formula & space group & system & functional & result & experiment \\
\hline
CdMnGeO4 & Pnma & (210) surface & r2SCAN+U+rVV10 & γ$_{surf}$ 1.20 J/m² & - \\
MnFeF$_5$ & P2$_1$/c & - & r2SCAN+U & maximum local magnetic moment 4.15 μB; volume magnetization μ$_{0M}$ 0.00 T; energy of the lowest non-ferromagnetic order relative to the ferromagnetic state -84 meV per magnetic atom & - \\
CdIn2SnSb4 & I-42m & - & r2SCAN+rVV10 & bulk elastic modulus 45 GPa & - \\
V2O5 & P1 & no spin & r2SCAN+rVV10 & density 3.81 g/cc; cohesive energy of the solid 5.86 eV per atom & V2O5 (Pmmn): cohesive energy 5.6292 eV per atom (0 K); V2O5 (rhombic, Pmmn): density 3.357 g/cm³ (291 K) \\
Cu2FeF6 & P21/c & - & r2SCAN+U & ΔH$_f$ -2.08 eV per atom & - \\
Fe$_5$Pd & F$\bar{4}$3m & - & r2SCAN meta-GGA & ΔH$_f$ 0.12 eV per atom & - \\
Ru$_3$P$_4$ & Pm & - & r2SCAN+rVV10 & net magnetization 0.00 μB per atom & - \\
FeNbO$_2$F$_4$ & Cmmm & - & r2SCAN+U+rVV10 & density 3.49 g/cc; energy relative to competing phases 167 meV per atom & - \\
Fe$_3$TaSe$_5$ & Pc & - & r2SCAN+rVV10 & cell volume per atom 23.7 Å3/atom & - \\
ScAsO$_4$ & I4$_1$md & - & r2SCAN meta-GGA & net magnetization 0.00 μB per atom & - \\
Cr$_2$Se$_2$S & C2/c & - & r2SCAN+rVV10 & cell volume per atom 18.7 Å3/atom & - \\
WSbO5 & Pc & - & r2SCAN+rVV10 & density 7.31 g/cc; energy relative to competing phases 22 meV per atom; cohesive energy of the solid 5.62 eV per atom & - \\